Relaxed structures from a DFT study of B on Si's site next to Be on Si's site in SiC (P63mc); 4H polytype

They can include metastable forms, forms that only their symmetry keeps from distorting, and reference structures, such as a clean host or a free molecule. Many lattices were held, and may come from another functional. Learned potentials proposed many of the starting structures, and made any amorphous part.

A supercell with the defect (1 B, 1 Be, 48 C and 46 Si atoms, charge -1), relaxed in r2SCAN:
96
Lattice="9.2337 5.3311 0 -9.2337 5.3311 0 0 5.3311 10.0772" pbc="T T T"
Si -1.538 7.997 0.001
C -1.537 2.655 1.871
C 1.54 2.666 1.893
C -6.152 5.333 1.895
C -3.076 5.334 1.89
C 0.002 5.331 1.888
C 3.076 5.333 1.893
C 6.167 5.332 1.87
C -4.614 7.998 1.891
C -1.536 7.994 1.891
C 1.54 7.997 1.888
C 4.619 8.006 1.9
C -0.007 10.663 1.871
Si 0 1.772 2.512
Si -4.609 4.448 2.536
Si -1.536 4.432 2.498
Si 1.541 4.445 2.522
Si 4.623 4.449 2.515
Si -6.153 7.11 2.529
Si -3.075 7.112 2.526
Si 0.002 7.109 2.523
Si 3.083 7.111 2.522
Si 6.158 7.102 2.512
Si -1.54 9.772 2.521
Si 1.538 9.776 2.516
C -1.521 4.425 4.391
C 1.539 4.445 4.422
C -6.154 7.11 4.419
C -3.074 7.115 4.418
C 0.003 7.105 4.417
C 3.086 7.116 4.42
C 6.161 7.101 4.413
C -4.615 9.772 4.41
C -1.535 9.757 4.427
C 1.548 9.774 4.409
C 4.643 9.791 4.448
C 0.004 12.43 4.411
Si -0.013 5.334 5.043
Si 3.082 5.337 5.041
Si -3.033 5.36 5.044
Si -7.693 7.995 5.045
Si 1.542 8 5.044
Si 4.631 8.007 5.046
Si 7.699 7.984 5.034
Si -3.078 10.652 5.046
Si 0.004 10.65 5.043
Si -4.621 7.993 5.077
Si -1.537 7.975 5.083
Si 3.087 10.674 5.083
C -2.631 5.3 6.909
C -0.059 5.32 6.922
C -4.623 7.996 6.928
C 1.54 7.997 6.93
C 4.64 8.027 6.932
C -3.081 10.642 6.932
C -0.011 10.642 6.93
C -6.18 10.679 6.928
C 3.077 10.663 6.934
C -1.528 13.298 6.922
C 1.53 13.331 6.93
C -1.539 7.893 6.975
Si -6.141 8.881 7.549
Si 1.501 6.24 7.564
B -1.619 6.314 7.619
Si -3.096 8.828 7.559
Si -0.02 8.853 7.56
Si 3.084 8.924 7.559
Si 6.199 8.896 7.585
Si -1.547 11.522 7.558
Si 1.548 11.534 7.552
Si -4.617 11.559 7.558
Si -0.016 14.214 7.559
Be 4.321 11.728 7.682
C -1.544 6.234 9.337
C 1.533 6.224 9.454
C -6.156 8.89 9.453
C -3.081 8.888 9.457
C 0.003 8.889 9.456
C 3.078 8.887 9.457
C 6.159 8.887 9.461
C -4.619 11.555 9.454
C -1.541 11.55 9.454
C 1.538 11.552 9.453
C 4.61 11.558 9.452
C -0.005 14.216 9.451
Si -0.03 5.346 10.036
Si -1.54 7.981 10.04
Si 6.149 10.695 10.02
Si 1.54 8.002 10.075
Si 4.615 8.002 10.075
Si -6.158 10.661 10.074
Si -3.081 10.657 10.072
Si 0.005 10.663 10.07
Si 3.1 10.672 10.063
Si 1.541 13.329 10.069
Si 4.622 13.31 10.066

A supercell with the defect (1 B, 1 Be, 48 C and 46 Si atoms, charge -1), relaxed in HSE06:
96
Lattice="9.2337 5.3311 0 -9.2337 5.3311 0 0 5.3311 10.0772" pbc="T T T"
Si -1.538 7.997 0.001
C -1.537 2.653 1.869
C 1.541 2.666 1.893
C -6.152 5.334 1.895
C -3.076 5.334 1.89
C 0.002 5.332 1.886
C 3.075 5.333 1.894
C 6.166 5.332 1.869
C -4.614 7.998 1.891
C -1.536 7.995 1.891
C 1.539 7.997 1.889
C 4.618 8.008 1.902
C -0.008 10.662 1.871
Si 0.001 1.771 2.511
Si -4.608 4.449 2.538
Si -1.535 4.43 2.493
Si 1.541 4.445 2.522
Si 4.623 4.449 2.515
Si -6.152 7.11 2.529
Si -3.075 7.112 2.525
Si 0.001 7.108 2.523
Si 3.083 7.111 2.522
Si 6.157 7.102 2.512
Si -1.541 9.772 2.521
Si 1.538 9.776 2.516
C -1.518 4.419 4.382
C 1.539 4.445 4.423
C -6.153 7.109 4.419
C -3.072 7.116 4.419
C 0.002 7.103 4.417
C 3.087 7.116 4.421
C 6.161 7.099 4.412
C -4.615 9.771 4.411
C -1.535 9.757 4.428
C 1.55 9.773 4.41
C 0.007 12.427 4.41
C 4.649 9.793 4.453
Si -0.014 5.33 5.036
Si 3.081 5.336 5.041
Si -3.017 5.357 5.033
Si -7.692 7.994 5.044
Si 1.542 7.999 5.044
Si 4.633 8.006 5.045
Si 7.702 7.979 5.03
Si 0.006 10.649 5.043
Si -3.078 10.65 5.046
Si -4.621 7.992 5.078
Si -1.535 7.976 5.086
Si 3.089 10.674 5.083
C -2.567 5.294 6.902
C -0.095 5.314 6.919
C -4.627 7.998 6.93
C 1.537 7.995 6.931
C 4.643 8.032 6.932
C -3.086 10.641 6.933
C -0.011 10.64 6.93
C -6.19 10.681 6.929
C 3.074 10.663 6.935
C -1.526 13.287 6.92
C 1.529 13.332 6.93
C -1.54 7.895 6.981
Si -6.144 8.883 7.55
Si 1.488 6.238 7.564
B -1.61 6.331 7.632
Si -3.098 8.829 7.561
Si -0.02 8.856 7.561
Si 3.084 8.924 7.56
Si 6.214 8.886 7.585
Si -1.547 11.517 7.556
Si 1.546 11.535 7.552
Si -4.621 11.561 7.558
Si -0.019 14.206 7.558
Be 4.305 11.737 7.69
C -1.544 6.238 9.337
C -0.006 14.217 9.45
C 1.529 6.224 9.453
C -6.158 8.892 9.454
C -3.083 8.889 9.459
C 0.002 8.891 9.456
C 3.077 8.888 9.458
C 6.16 8.89 9.459
C -4.621 11.557 9.454
C -1.543 11.551 9.454
C 1.537 11.554 9.453
C 4.607 11.561 9.454
Si -0.033 5.347 10.036
Si -1.542 7.983 10.041
Si 6.149 10.698 10.019
Si 1.539 8.003 10.074
Si 4.615 8.004 10.074
Si -6.16 10.662 10.073
Si -3.083 10.658 10.071
Si 0.004 10.664 10.07
Si 3.099 10.675 10.065
Si 1.54 13.33 10.069
Si 4.619 13.312 10.068

A supercell with the defect (1 B, 1 Be, 48 C and 46 Si atoms, charge -1), relaxed in PBEsol:
96
Lattice="9.2337 5.3311 0 -9.2337 5.3311 0 0 5.3311 10.0772" pbc="T T T"
Si 1.541 2.67 -0.001
Si -1.536 7.997 0.001
C -1.537 2.655 1.87
C 1.54 2.667 1.895
C -6.152 5.333 1.894
C -3.076 5.334 1.89
C 0.001 5.332 1.889
C 3.076 5.332 1.891
C 6.169 5.332 1.868
C -4.614 7.997 1.891
C -1.536 7.994 1.891
C 1.54 7.997 1.888
C 4.62 8.005 1.896
C -0.007 10.663 1.872
Si 0 1.773 2.514
Si -4.61 4.447 2.535
Si -1.538 4.433 2.5
Si 1.539 4.446 2.524
Si 4.624 4.449 2.513
Si -6.153 7.11 2.529
Si -3.075 7.111 2.526
Si 0.002 7.109 2.524
Si 3.084 7.11 2.52
Si 6.158 7.102 2.512
Si -1.539 9.772 2.522
Si 1.537 9.776 2.515
C -1.526 4.429 4.397
C 1.534 4.449 4.427
C -6.156 7.111 4.419
C -3.075 7.118 4.416
C 0.002 7.107 4.416
C 3.085 7.116 4.418
C 6.159 7.101 4.412
C -4.617 9.773 4.408
C -1.536 9.758 4.427
C 1.547 9.775 4.408
C 4.639 9.79 4.445
C 0.002 12.432 4.413
Si 3.08 5.338 5.042
Si -7.696 7.998 5.046
Si 1.542 8.001 5.044
Si 4.629 8.006 5.045
Si 7.695 7.988 5.037
Si -3.078 10.652 5.046
Si 0.003 10.652 5.044
Si -0.019 5.341 5.056
Si -3.046 5.364 5.055
Si -4.621 7.994 5.074
Si -1.537 7.976 5.085
Si 3.084 10.674 5.08
C -2.661 5.312 6.918
C -0.084 5.346 6.942
C -4.617 7.988 6.926
C 1.543 7.998 6.93
C 4.638 8.023 6.932
C -3.08 10.638 6.933
C -0.009 10.644 6.931
C -6.181 10.675 6.93
C 3.085 10.664 6.934
C -1.532 13.306 6.924
C 1.527 13.336 6.932
C -1.533 7.88 6.977
Si -6.139 8.876 7.549
Si 1.498 6.237 7.565
B -1.594 6.297 7.608
Si -3.089 8.823 7.557
Si -0.02 8.853 7.559
Si 3.083 8.922 7.558
Si 6.186 8.906 7.585
Si -1.547 11.526 7.559
Si 1.551 11.538 7.552
Si -4.618 11.556 7.558
Si -0.02 14.228 7.561
Be 4.348 11.711 7.668
C -1.538 6.229 9.325
C 4.616 11.554 9.442
C 1.536 6.223 9.456
C -6.153 8.888 9.452
C -3.077 8.887 9.454
C 0.005 8.888 9.456
C 3.079 8.885 9.457
C 6.159 8.886 9.463
C -4.618 11.554 9.454
C -1.54 11.55 9.455
C 1.541 11.551 9.452
C -0.003 14.216 9.453
Si -0.029 5.346 10.038
Si -1.537 7.977 10.037
Si 6.157 10.694 10.018
Si 4.616 8 10.075
Si -6.156 10.66 10.074
Si -3.079 10.656 10.071
Si 0.006 10.662 10.07
Si 3.102 10.669 10.059
Si 1.543 13.328 10.069
Si 4.626 13.309 10.061

A supercell with the defect (1 B, 1 Be, 48 C and 46 Si atoms, charge -1), relaxed in RPBE:
96
Lattice="9.2337 5.3311 0 -9.2337 5.3311 0 0 5.3311 10.0772" pbc="T T T"
Si -1.537 7.997 0.001
C -1.537 2.655 1.87
C 1.54 2.667 1.895
C -6.152 5.333 1.894
C -3.077 5.334 1.89
C 0.001 5.332 1.889
C 3.076 5.332 1.891
C 6.168 5.332 1.868
C -4.614 7.997 1.891
C -1.536 7.995 1.891
C 1.54 7.997 1.888
C 4.62 8.005 1.896
C -0.007 10.663 1.872
Si 0 1.773 2.514
Si -4.61 4.447 2.535
Si -1.538 4.434 2.501
Si 1.54 4.446 2.524
Si 4.624 4.449 2.514
Si -6.153 7.11 2.529
Si -3.075 7.111 2.526
Si 0.002 7.109 2.524
Si 3.084 7.11 2.52
Si 6.158 7.102 2.512
Si -1.54 9.772 2.522
Si 1.537 9.777 2.516
C -1.526 4.429 4.398
C 1.534 4.449 4.426
C -6.156 7.111 4.419
C -3.076 7.118 4.416
C 0.002 7.107 4.416
C 3.085 7.116 4.418
C 6.159 7.101 4.412
C -4.616 9.773 4.409
C -1.536 9.758 4.427
C 1.547 9.775 4.409
C 4.639 9.79 4.445
C 0.002 12.432 4.412
Si 3.08 5.337 5.042
Si -7.695 7.998 5.046
Si 1.542 8.001 5.044
Si 4.629 8.006 5.045
Si 7.696 7.988 5.037
Si -3.078 10.652 5.046
Si 0.003 10.652 5.044
Si -0.018 5.34 5.055
Si -3.047 5.364 5.053
Si -4.621 7.994 5.075
Si -1.537 7.977 5.084
Si 3.085 10.674 5.081
C -2.667 5.312 6.917
C -0.079 5.344 6.94
C -4.617 7.986 6.927
C 1.543 7.998 6.931
C 4.637 8.023 6.932
C -3.08 10.639 6.933
C -0.009 10.644 6.931
C -6.18 10.675 6.93
C 3.087 10.665 6.935
C -1.532 13.306 6.925
C 1.528 13.335 6.932
C -1.534 7.882 6.977
Si -6.139 8.875 7.549
Si 1.499 6.237 7.565
B -1.596 6.296 7.608
Si -3.089 8.823 7.557
Si -0.02 8.853 7.559
Si 3.083 8.922 7.558
Si 6.186 8.904 7.586
Si -1.547 11.526 7.559
Si 1.552 11.537 7.552
Si -4.618 11.556 7.558
Si -0.019 14.227 7.561
Be 4.346 11.712 7.67
C -1.539 6.229 9.327
C 4.617 11.554 9.44
C 1.536 6.223 9.456
C -6.153 8.888 9.451
C -3.078 8.887 9.454
C 0.004 8.888 9.455
C 3.079 8.885 9.457
C 6.159 8.886 9.463
C -4.618 11.554 9.454
C -1.54 11.55 9.455
C 1.541 11.551 9.452
C -0.003 14.216 9.453
Si -0.029 5.346 10.038
Si -1.538 7.977 10.037
Si 6.156 10.694 10.019
Si 1.541 8.001 10.076
Si 4.616 8 10.075
Si -6.156 10.66 10.073
Si -3.079 10.656 10.071
Si 0.006 10.662 10.07
Si 3.103 10.67 10.059
Si 1.543 13.328 10.069
Si 4.626 13.308 10.061
